Crystal & Space group & Functional & Result \\
\hline
mu-Nb6Co7 & R-3m & r2SCAN+rVV10 & ⟨ε2^inter⟩ (λ = 800–2500 nm) 74.7; average C_abs/V of a small sphere in water (λ = 700–1350 nm) 3.2 μm² per μm³; average C_abs/V of a small sphere in water (λ = 400–700 nm) 10.1 μm² per μm³ \\
Ni3Ta2Si & P63/mmc, No. 194 & r²SCAN & ⟨ε2^inter⟩ (λ = 800–2500 nm) 41.9; average C_abs/V of a small sphere in water (λ = 700–1350 nm) 3.8 μm² per μm³; average C_abs/V of a small sphere in water (λ = 400–700 nm) 13.1 μm² per μm³ \\
Γ phase (Zn9Fe4) & - & r²SCAN & ⟨ε2^inter⟩ (λ = 800–2500 nm) 38.3; average C_abs/V of a small sphere in water (λ = 700–1350 nm) 3.59 μm² per μm³; average C_abs/V of a small sphere in water (λ = 400–700 nm) 13.4 μm² per μm³ \\
As8Se3 & R-3m, No. 166 & r2SCAN+D4 & ⟨ε2^inter⟩ (λ = 800–2500 nm) 16.6 \\
Ta3InN4 & Pm-3m, No. 221 & r²SCAN & ⟨ε2^inter⟩ (λ = 800–2500 nm) 43.8; average C_abs/V of a small sphere in water (λ = 700–1350 nm) 0.99 μm² per μm³; average C_abs/V of a small sphere in water (λ = 400–700 nm) 38.2 μm² per μm³ \\
In8PdSc2 & P4/mmm, No. 123 & r²SCAN & ⟨ε2^inter⟩ (λ = 800–2500 nm) 43.6; average C_abs/V of a small sphere in water (λ = 700–1350 nm) 3.78 μm² per μm³; average C_abs/V of a small sphere in water (λ = 400–700 nm) 12.5 μm² per μm³ \\
tetragonal Pt2Si & - & r²SCAN & ⟨ε2^inter⟩ (λ = 800–2500 nm) 14.8; average C_abs/V of a small sphere in water (λ = 700–1350 nm) 4.4 μm² per μm³; average C_abs/V of a small sphere in water (λ = 400–700 nm) 19.8 μm² per μm³ \\
RhAuBi4 & P4/mmm & r2SCAN+rVV10 & ⟨ε2^inter⟩ (λ = 800–2500 nm) 44.1; average C_abs/V of a small sphere in water (λ = 700–1350 nm) 4.93 μm² per μm³; average C_abs/V of a small sphere in water (λ = 400–700 nm) 13.1 μm² per μm³ \\